Sc2VO5 (space group I-4), Al substituting for V (4-fold site), 1 in 5 / HSE / calculated energy gap between occupied and unoccupied states: 0.232 eV / total spin magnetic moment of the cell: 3 Bohr magnetons / largest local spin magnetic moment μ_spin: 0.648 Bohr magnetons
CuCoGaO4 (space group Imma), Rh substituting for Co, 1 in 4 / GGA-PBEsol (remark: not the ground state) / substitutional energy: 2.05 eV